DFT results

4H-SiC (#186), Mg atom occupying a Si lattice site (Mg_Si), 4H polytype, charge -1, spin 1/2, on the quasi-cubic site of Si, about Cs symmetry, nucleus: C with 4 Si at 1.87 to 1.90 Å, 6.4 Å from the atom with the most spin, mean of 2 alike by r²SCAN on HSE06 geometries → Voronoi spin population of the atom 0.025 electrons
a free-standing (001) film of 6 cation layers cut from monoclinic (P21/c) Hf0.5Zr0.5O2, Hf and Zr in alternate planes, 2×1 cell, bare, doped with 1 Ce for Hf per 53 Å² cell, dopants in the second cation layer at the face with the lower vacuum level before doping by r²SCAN on r²SCAN+rVV10 geometries (remark: not checked against measurements) → ΔE_sol per Ce, C1 CeO2 → m-HfO2 0.608 eV per Ce, vacuum-level shift on doping at the face where the level was initially higher minus that at the face where it was initially lower 0.00 eV
inward F transport at the ε-TaN(10-11) surface terminated by N, 1.2 F atoms/nm², from its most stable site up to 2.15 Å deep to that 2.15 to 4.3 Å deep by r²SCAN+rVV10 on rescaled rev-vdW-DF2 geometries (remark: not checked against measurements; metastable, as a structure with a displaced host atom lies lower; the saddle leads to a state with a displaced host atom; not the effective barrier, as the route passes a lower minimum that would trap the atom) → saddle-point energy relative to the initial site, ZPE not included 2.56 eV
cubic diamond (C), substitutional Li (Li_C), charge -1, spin 1, about Cs symmetry, nucleus: C with 4 C at 1.53 to 1.55 Å, 2.38 Å from the atom with the most spin, mean of 4 alike by PBEsol on HSE06 geometries → isotropic ¹³C hyperfine coupling constant 12.2 MHz, ¹³C anisotropic hyperfine parameter b (A∥ = a + 2b) 2.24 MHz, Voronoi spin population of the atom 0.033 electrons
β-Ga2O3 (#12), defect pair of a N atom occupying an O lattice site and a Hf atom occupying a Ga lattice site (N_O–Hf_Ga), charge 0, on the O site with 4 Ga at 1.87 to 2.07 Å and the Ga site with 6 O at 1.94 to 2.07 Å, atom: Hf with 5 O at 2.01 to 2.19 Å and 1 N at 2.10 Å, part of the defect by PBEsol ΔSCF on r²SCAN geometries (remark: such values missed their lab check, which had only other elements; the frozen core may make Hf's shifts 10 to 20% too large) → Hf 4f core-level binding energy shift relative to substitutional Hf on the Ga site in charge state +1 -0.79 eV
a-InGaO (In:Ga = 1:2), Ga atom (bonded to 5 O; 3.97 Å from the defect) at interstitial H (charge -1; as H on metal; nearest metals Ga at 1.6 Å, In at 1.9 Å, Ga at 2.9 Å, Ga at 3.3 Å and In at 3.6 Å) by HSE06 on r²SCAN geometries (remark: such values missed their lab check; a learned potential made the glass; usually not the lowest form at this charge) → ⁷¹Ga quadrupole coupling constant (C_Q) 13.2 MHz
bixbyite In2O3 (Ia-3), N on O's site next to Sn on In's site, charge +1, C1 symmetry, local vibrational mode: the only one by DFT-r2SCAN (remark: may lie within the host's longitudinal optical band) → mode kinetic energy fraction on the defect N 0.59, mode KE fraction on one nearby O 0.17, angle of the mode eigenvector to a ⟨110⟩ axis at the defect's nitrogen atom 15 deg
θ-Al2O3 (C2/m), interstitial H, net spin 1 μB at charge 0 and 0 μB at charge -1 by DFT-HSE06 (remark: one charge is never the lowest (negative U)) → configuration-coordinate difference ΔQ between the q = 0 and q = -1 equilibrium geometries 1.68 amu^½ Å, max. atomic displacement, 0/-1 0.37 Å
single Ag_Ni substitutional defect in the first atomic layer of ferromagnetic Ni(111) by rev-vdW-DF2 (remark: this method missed its lab check on pure metals) → energy to replace one nickel atom with silver, using solid silver and ferromagnetic solid nickel as reservoirs 0.09 eV, segregation energy ΔE_seg referenced to a like site 4.0 Å beneath the surface (negative values favour this site) -1.08 eV
monoclinic-phase WO3(001) with no adsorbates, reaction H2S → SH* + H* (dissociative adsorption), 1.08 nm² cell by transition-state theory on rev-vdW-DF2//r²SCAN+rVV10 (remark: r2SCAN+rVV10 missed its lab check on barriers) → common logarithm of the rate constant in s⁻¹ for the adsorbed reactant to cross the barrier at 300 °C 3.9, common logarithm of the rate constant in s⁻¹ for the adsorbed reactant to cross the barrier at 400 °C 5.1
an O vacancy near the interface of amorphous ZrO2 on amorphous SiO2, 0.3 Å into the amorphous ZrO2 from interface 1 by TASK (remark: one site in one model; shallow levels aren't counted; a lower structure may be missing) → stable charge state at the VBM of amorphous ZrO2 2 e, q at EF = E_CBM of amorphous ZrO2 -2 e
a (001) superlattice of anatase TiO2 and ZrO2, 2 and 1 cation planes in turn, stress-free, space group C2/c, the ideal anatase cell's axes a ≤ b, single domain at 0 K and fixed strain by DFT (LDA) (remark: the same calculation in r2SCAN+rVV10 missed its lab check; one mode may be slightly unstable) → out-of-plane dielectric constant between fields of ±1 MV/cm 21.4, out-of-plane ΔP at E = 1 MV/cm 1.80 μC cm⁻², stored energy density at an out-of-plane field of 1 MV/cm 0.90 J/cm³